When C6H2N3O7Tl (space group P21/c, #14) is calculated with r2SCAN+rVV10, the mean electron effective mass is 4.30 electron masses.
We ran r2SCAN+rVV10 on BaGa2Sb2 (space group R-3m, #166) and found that its electrons per atom (filled shells, Ba 5p) is 6.0, its band centre from the Fermi level (filled shells, Ba 5p) is -14.45 eV, its electrons per atom (filled shells, Ga 4s) is 1.2, its band centre from the Fermi level (filled shells, Ga 4s) is -7.16 eV, its electrons per atom (filled shells, Ga 4p) is 2.0 and its electrons per atom (filled shells, Sb 5s) is 1.5.
When Rb2CaCeSe4 (space group P2/m, #10) is calculated with r2SCAN+rVV10, the energy above hull is 11 meV/atom, the cohesive energy is 4.25 eV/atom and the density is 4.42 g/cm³.
When Ni2Pt3Ag (space group P4/mmm, #123) is calculated with r2SCAN, the absorption of a small sphere in water (400 to 700 nm) is 15 μm²/μm³ and the absorption of a small sphere in water (700 to 1350 nm) is 3.3 μm²/μm³.
We ran r2SCAN on Ca3Ni6GaB2 (space group R-3m, #166) and found that its interband ε2 (3 eV) is 8.6 and its interband ε2 (5 eV) is 5.6.
We ran r2SCAN+rVV10 on CsRbGa2Cl8 (space group R-3, #148) and found that its field gradient Vzz (Cs) is -5.52 ×10²¹ V/m², its field gradient's asymmetry (Cs) is 0.00, its quadrupole coupling size (Cs) is 0.457 MHz, its highest NQR line (Cs) is 0.098 MHz, its field gradient Vzz (Rb) is 0.53 ×10²¹ V/m² and its field gradient's asymmetry (Rb) is 0.00.
We ran r2SCAN on V6SiAs (space group Pm-3, #200) (remark: metallic, and in good metals electrons carry most of the heat) and found that its electronic thermal conductivity by Wiedemann Franz at 300 K is 7.2 W/(m K), its bulk over shear modulus is 2.14, its longitudinal sound speed is 7.15 km/s, its transverse sound speed is 3.84 km/s, its mean sound speed is 4.29 km/s, its Debye temperature is 544 K and its minimum lattice thermal conductivity is 1.5 W/(m K).
When Rh2Pt5 (space group C2/m, #12) is calculated with r2SCAN, the nearest neighbours (Pt–Pt) is 2.73 Å and the nearest neighbours (Rh–Pt) is 2.73 Å.
When C13H16O4S2 (space group P21) is calculated with r2SCAN+rVV10, the electrons per atom (filled shells, S 3p) is 1.8 and the band centre from the valence band top (filled shells, S 3p) is -6.26 eV.
We ran r2SCAN on RbK2CdH5 (space group I4/mcm, #140) and found that its distance to the next valence band is 0.43 eV.
When Na5U2Cl12 (space group P-1, #2) is calculated with r2SCAN+U, the sizes of spin moments (with spin-orbit coupling, U) is 2.18 μB and the net spin moment (with spin-orbit coupling) is 4.77 μB per formula unit.
When Mg5Ag6Ge (space group Immm, #71) is calculated with r2SCAN, the shear modulus is 22.3 GPa, the Young's modulus is 60.6 GPa, the Poisson ratio is 0.36, the density is 6.51 g/cm³, the hydrostatic bulk modulus is 72.7 GPa and the universal anisotropy index is 10.
When BaSrCu2Sb2 (space group P-3m1, #164) is calculated with r2SCAN+rVV10, the electrons per atom (filled shells, Ba 5p) is 6.0, the band centre from the Fermi level (filled shells, Ba 5p) is -14.16 eV, the electrons per atom (filled shells, Cu 3d) is 9.8, the band centre from the Fermi level (filled shells, Cu 3d) is -3.21 eV, the electrons per atom (filled shells, Sb 5s) is 1.7 and the band centre from the Fermi level (filled shells, Sb 5s) is -9.76 eV.
When SrPd9Ge3 (space group C2/m, #12) is calculated with r2SCAN, the states at the Fermi level is 0.45 per eV per atom.
When Pt6Cu5Ga (space group Immm, #71) is calculated with r2SCAN, the volume is 14 Å³ per atom.
When K2Cd(SeCN)4·2H2O (space group C2/c, #15) is calculated with r2SCAN+rVV10, the gap slope with pressure is -86.6 meV/GPa, the calculated gap slope with log volume is 1.24 eV, the calculated least direct gap slope with log volume is 1.21 eV and the hydrostatic bulk modulus is 14.3 GPa.
We ran r2SCAN+SOC on RuMo2Se4 (space group P-1) and found that its valence spin splitting is 0.00 meV, its valence spin splitting coefficient α is 0.00 eV Å, its conduction spin splitting is 0.00 meV and its conduction spin splitting coefficient α is 0.00 eV Å.
We ran r2SCAN on Ti6AlSb2 (space group P-62m) and found that its interband ε2 (0.5 eV) is 44, its interband ε2 (0.75 eV) is 60, its interband ε2 (1 eV) is 38, its interband ε2 (1.25 eV) is 37, its interband ε2 (1.5 eV) is 27 and its interband ε2 (2 eV) is 16.
When Sc2Te3 (space group C2/c) is calculated with r2SCAN+rVV10, the electrons per atom (filled shells, Sc 3d) is 1.7, the band centre from the valence band top (filled shells, Sc 3d) is -2.65 eV, the electrons per atom (filled shells, Te 5s) is 1.8, the band centre from the valence band top (filled shells, Te 5s) is -11.08 eV, the electrons per atom (filled shells, Te 5p) is 4.6 and the band centre from the valence band top (filled shells, Te 5p) is -2.66 eV.
We ran r2SCAN on Sr3Ni7N4 (space group Immm, #71) and found that its volume is 16 Å³ per atom.
When rubidium sesquioxide (space group Fdd2, #43) is calculated with r2SCAN, the nearest neighbours (O–O) is 1.38 Å and the nearest neighbours (Rb–O) is 2.75 Å.
We ran r2SCAN on Y3Pd8Zn (space group R3m) and found that its mean Bader charge (Y) is 1.74 e, its mean Bader charge (Pd) is -0.66 e and its mean Bader charge (Zn) is 0.10 e.
We ran HSE06 on Cu2InBS4 (space group I-4, #82) and found that its calculated least direct gap is 2.44 eV and its calculated band gap with spin-orbit coupling is 2.42 eV.
When La2RuAu3Al4 (space group P-4m2, #115) is calculated with r2SCAN, the formation energy is -0.8 eV per atom.